Calculated properties

Cu2 Ge1 S3 Se1 Sr1 [#1] was studied in DFT-r2SCAN, where its isotropic aggregate VS equals 2.143 km/s and its Debye temperature from elastic wave velocities equals 254.7 K.